Calculated properties

With PBEsol+DMFT, we obtain for AuCoTi4 (P4/mmm) a maximum long-time d-shell magnetic moment in the paramagnetic phase of 0.346 Bohr magnetons, a largest unscreened (instantaneous) d-shell local moment of 1.671 Bohr magnetons and a mass enhancement factor of 1.361.
With HSE06 hybrid DFT, we obtain for Mo4AuGeC2 (P-6m2) (-2.4% uniaxial strain along [11-20], other dimensions held) an electronic DOS in a window of about ±0.2 eV centered on the Fermi energy of 0.394 states/eV per atom, a strain-induced change in total energy of 9.506 meV atom⁻¹ and a stress along the uniaxial loading direction (positive for tension) of -9.779 GPa.
Calculations on Ir3Fe (P63/mmc) with GGA-PBEsol (remark: not the ground state) yield a total magnetic moment per atom of 0.63 Bohr magnetons per atom.
Calculations on C6H22Br4N2Sn (P-1) (at 4 GPa) with r2SCAN+D3(BJ) yield a lowest zone-center optical phonon frequency (negative if imaginary) of 42.45 cm⁻¹.
With GGA-PBEsol, we obtain for Pt5Cu (P-6m2) a cell volume per atom of 14.6 A^3/atom.
Calculations on Ga2Al2In3N2As5 (Cm) with HSE06 hybrid DFT yield a theoretical band gap Eg of 0.28 eV.
Calculations on CdPb3Te4 (R-3m) (+1.2% biaxial strain in the (0001) plane) with HSE06 hybrid DFT yield a cell volume per atom of 33.2 A^3/atom.
Calculations on Zn3Sn2Te2O3 (P1) with HSE06 hybrid DFT yield a theoretical minimum direct energy gap of 1.407 eV.
Calculations on RbTe (P-62m) (at 2 GPa) with LC-ωPBE yield a theoretical band gap Eg of 5.92 eV.
With r2SCAN meta-GGA, we obtain for Ru8Ta (I4/mmm) (+0.5% uniaxial strain along [001]) a mean strain normal to the load axis of -0.165 %.
Calculations on Ge7C (P-43m) with DFT-LDA yield a lowest zone-center optical phonon frequency (negative if imaginary) of 88.87 cm⁻¹.
Calculations on Sr2HFBr2 (P-4m2) (on the lattice of Ba2HFBr2) with r2SCAN meta-GGA (remark: doubtful) yield a directional harmonic mean hole mass ⟨1/mh*⟩⁻¹ of 1.381 m0.
Calculations on Ag4SiGeS6 (P1) (-2% uniaxial strain along [100]) with MACE-MPA-0 (machine-learned potential) yield a strain-induced change in total energy of 1.127 meV atom⁻¹ and a stress along the uniaxial loading direction (positive for tension) of -0.790 GPa.
Calculations on SnAg2SrS3Se (P1) (+1.5% uniaxial strain along [010]) with HSE06 hybrid DFT yield a theoretical minimum direct energy gap of 1.873 eV, a strain-induced change in total energy of 0.347 meV atom⁻¹ and a stress along the uniaxial loading direction (positive for tension) of 0.304 GPa.
Calculations on PdSr2MgO5 (Immm) with GGA-PBEsol yield a cell volume per atom of 13.9 A^3/atom.
With r2SCAN meta-GGA, we obtain for Fe6GaTl (P4/mmm) (+0.75% biaxial strain in the (001) plane) a cell volume per atom of 13.3 A^3/atom.
With HSE06 hybrid DFT, we obtain for LuZn2 (P6/mmm) a cell volume per atom of 19.5 A^3/atom.
With r2SCAN meta-GGA, we obtain for Co2RuTa (I4/mmm) (+1.6% biaxial strain in the (001) plane, other dimensions held) an electronic DOS in a window of about ±0.2 eV centered on the Fermi energy of 0.762 states/eV per atom, an average vF of 3.130 10⁵ m/s, a strain-induced change in total energy of 12.31 meV atom⁻¹ and a half-trace of the in-plane stress tensor (compression negative) of 9.575 GPa.
Calculations on HgZn2MgSe4 (Fmm2) with HSE06 hybrid DFT yield a cell volume per atom of 25.4 A^3/atom.
Calculations on ZnCdMgTe3 (P63mc) with SCAN+rVV10 yield a directional harmonic mean hole mass ⟨1/mh*⟩⁻¹ of 0.306 m0.
Calculations on NiV6Si (Pm-3) with SevenNet-l3i5 (machine-learned potential) yield a bulk modulus B of 183 GPa.
Calculations on Al2Se3S2 (Cm) (-1% uniaxial strain along [010]) with r2SCAN0 yield a theoretical band gap Eg of 3.56 eV.
Calculations on CoMnCl3I (P1) with GGA-PBEsol (remark: not the ground state; doubtful) yield an effective mass of electrons of 4.42 m0.
Calculations on MgScIn6 (P4/mmm) with SOGGA11 yield an E_form of -0.20 eV/atom.